Na2TaNbO6 (R3, #146) / PBEsol / lattice constant a: 5.334 Å / lattice constant c: 15.65 Å
In4Al2P5As (Pm, #6) / PBEsol / lattice constant a: 7.077 Å / lattice constant b: 4.079 Å / lattice constant c: 9.985 Å / density: 4.281 g/cm³ / mean distance to the nearest neighbour: 2.449 Å / mean distance from As to its 4 nearest neighbours: 2.569 Å
ordered AlSe0.75S0.25 (P3m1, #156), cadmium-for-aluminum substitution (site 2 of 4), 1 in 16 / PBE+D3(BJ) / lattice constant a: 3.724 Å / lattice constant c: 15.89 Å / mean distance from the doped site to its 4 nearest neighbours: 2.556 Å / change in volume per atom: -0.056 %
WSSe (P-3m1, #164), under +1.5% of biaxial strain in the (0001) plane (on the ordered crystal's own axes) / PBE+D3(BJ) / lattice constant a: 3.264 Å / lattice constant c: 12.41 Å